First-principles data

* YLuTi₂N₂O₄ (C2): r2SCAN (remark: doubtful: the cell and its end members may not have kept one structure) mixing energy relative to YTiNO₂ and LuTiNO₂ in the I212121 structure -0.059 meV per atom